CH3CH2CH2* → CH3CH2CH* + H* on the Si-terminated C54-TiSi2(111) surface / harmonic transition-state theory on r2SCAN+rVV10//rev-vdW-DF2 (remark: the same calculation in rev-vdW-DF2 missed its lab check on barriers) / log10 of the forward rate constant in s⁻¹ at 200 °C: 4.4 / log10 of the forward rate constant in s⁻¹ at 300 °C: 5.9 / log10 of the forward rate constant in s⁻¹ at 400 °C: 6.9 / common logarithm of the rate constant of the back reaction in s⁻¹ per site, at 300 °C and unit coverages: 9.0
gaseous W(CO)2⁻, doublet, anion of: dicarbonyltungsten / r2SCAN-D4//ωB97X-D3(BJ) / electronic energy of the S = 3/2 state relative to the S = 1/2 state: 0.26 eV
the reaction Ta(NH)Br4* → TaBr4* + NH* on N-terminated ε-TaN(10-11) / r2SCAN+rVV10//rev-vdW-DF2 (remark: the same calculation in rev-vdW-DF2 missed its lab check; the barrier may be too low, as DFT didn't follow the whole path) / intrinsic activation energy of the surface step, from the adsorbed reactant: 1.13 eV
S⁺ + Cu + 2e⁻ channel in the electron ionization of gas-phase CuS / ωB97M-V//ωB97X-D3(BJ) (remark: not checked against measurements) / Eth (thermochemical, 0 K): 13.34 eV
gas-phase dissociative electron attachment e⁻ + Ta(NEt)I3 → Ta(NEt)I2 + I⁻ / B2GP-PLYP-D3(BJ)//ωB97X-D3(BJ) (remark: not checked against measurements) / Eth (thermochemical, 0 K): 0.85 eV
the gas-phase dissociative ionization e⁻ + Sr(OH)2 → Sr(OH) + OH⁺ + 2 e⁻ / B2GP-PLYP-D3(BJ)//ωB97X-D3(BJ) (remark: not checked against measurements) / Eth (thermochemical, 0 K): 17.34 eV
TiN(001)/a-HfO2/TiN(001) (+5.2 O/nm²), Hf atom (bonded to 7 O at 2.04 to 2.35 Å; 2.8 Å from the defect's centre; 3.5 Å into the amorphous HfO2 from the electrode's outer plane) at H on O's site (2.6 Å into the amorphous HfO2 from the electrode's outer plane) in a stack / PBEsol ΔSCF on r2SCAN geometries (remark: atoms' shifts narrowly missed their lab check; one small model of the interface; the stack has a lower, rebuilt form; atoms move off their sites; a final state screened by an electron from the metal, up to 1 eV under the poorly screened one; the oxide's binding energies are probably too high) / Hf 4f binding-energy shift from gaseous HfF4 (Fermi-level reference for the solid, vacuum-level reference for the gas): -8.31 eV
gas-phase reaction MoO2Br2 + Si(OH)(CH3)(OSiH3)2 → MoO(OSi(CH3)(OSiH3)2)(OH)Br2, second reactant: a molecular model of a silanol beside a methyl; surface modeled: a low-k organosilicate / ωB97M-V//ωB97X-D3(BJ) (remark: not checked against measurements; the new group bends back onto the metal, which a surface may not allow) / heat of reaction ΔH at 298 K: -30.0 kJ mol⁻¹ / Gibbs free energy change for the reaction at 100 °C and 1 bar: 51.6 kJ mol⁻¹ / Gibbs free energy change for the reaction at 200 °C and 1 bar: 73.4 kJ mol⁻¹ / Gibbs free energy change for the reaction at 300 °C and 1 bar: 95.0 kJ mol⁻¹ / Gibbs free energy change for the reaction at 400 °C and 1 bar: 116.3 kJ mol⁻¹
bimolecular gas-phase exchange Ga(CH3)3 + AlH(CH3)2 → GaH(CH3)2 + Al(CH3)3 / ωB97M-V//ωB97X-D3(BJ) (remark: not checked against measurements) / heat of reaction ΔH at 298 K: -12.3 kJ mol⁻¹ / Gibbs free energy change for the reaction at 100 °C and 1 bar: -11.1 kJ mol⁻¹ / Gibbs free energy change for the reaction at 200 °C and 1 bar: -10.9 kJ mol⁻¹ / Gibbs free energy change for the reaction at 300 °C and 1 bar: -10.7 kJ mol⁻¹ / Gibbs free energy change for the reaction at 400 °C and 1 bar: -10.5 kJ mol⁻¹
SiH2(NHtBu)2 adsorbed on bare Ru(0001), coverage 0.63 per nm², reacted: split into SiC8H21N2 (on Ru) and H (on Ru), 1 Si-H bond opened / vdW-DF2 (remark: the same calculation in r2SCAN+rVV10 missed its lab check; other products may be lower) / adsorption energy of the reacted state relative to the gas-phase molecule (negative if exothermic): -2.22 eV
product complex for the gas-phase silylation reaction ZrF4 + Si2H6 → Zr(SiH3)F3 + SiH3F, singlet / PW6B95-D3(BJ)//ωB97X-D3(BJ) (remark: not checked against measurements) / enthalpy minus the summed enthalpies of the isolated reactants, all at 298 K: 59.0 kJ mol⁻¹
reaction AuCl(NH3)(g) → Au(NH3)(g) + Cl(g) / CCSD(T)//ωB97X-D3(BJ) (remark: not checked against measurements) / 0 K bond dissociation energy: 4.36 eV
monoclinic HfO2 (P21/c), As on O's site, on the O site with 4 Hf neighbours at a mean 2.20 Å, net spin 0 μB at charge +5 and 1 μB at charge +4, in a metastable form at charge +5 / DFT-r2SCAN (remark: it has rearranged away from the named sites; one charge is never the lowest (negative U); an unsure charge correction; such values missed their lab check) / Franck–Condon shift dFC in charge state +5, from the geometry of charge state +4: 1.27 eV / electron–phonon coupling strength (Huang–Rhys factor) in charge state +5, from the geometry of charge state +4: 47 / energy of the effective phonon mode at charge +5, 1D configuration coordinate for the +5/+4 transition: 22 meV / Franck–Condon shift dFC in charge state +4, from the geometry of charge state +5: 2.56 eV / electron–phonon coupling strength (Huang–Rhys factor) in charge state +4, from the geometry of charge state +5: 110 / energy of the effective phonon mode at charge +4, 1D configuration coordinate for the +5/+4 transition: 22 meV
electron-impact dissociative attachment of CFBr2I gas forming CFBrI and Br⁻ / PBE0-D3(BJ)//ωB97X-D3(BJ) (remark: not checked against measurements) / Eth (thermochemical, 0 K): -0.86 eV
Si3N4/Al0.25Ga0.75N system (polar Al0.25Ga0.75N orientations), N atom (bonded to 2 Si at 1.72 Å and 1 Ga at 1.89 Å; 4.9 Å from the defect's centre; 1.1 Å into the amorphous Si3N4 from the interface at the metal face (0001) of Al0.25Ga0.75N) at interstitial H (charge -1; 4.9 Å into the amorphous Si3N4 from the interface at the metal face (0001) of Al0.25Ga0.75N) in a stack / HSE06 ΔSCF (remark: atoms' shifts narrowly missed their lab check; one small model of the interface; includes this model's interface dipole) / N 1s XPS chemical shift relative to the average binding energy inside defect-free Al0.25Ga0.75N: -0.81 eV
tetragonal polymorph of ZrO2 (P42/nmc) with germanium replacing 6.25% of the host cations, clamped to the polar phase's (111) plane at +3% biaxial strain, in its own lowest orientation, one quasi-random Zr30Ge2O64 cell / DFT-PBEsol (remark: the same calculation in r2SCAN+rVV10 missed its lab check; the tetragonal cell is distorted, and is tetragonal only on average) / total energy referenced to the monoclinic film: 5.0 meV per formula unit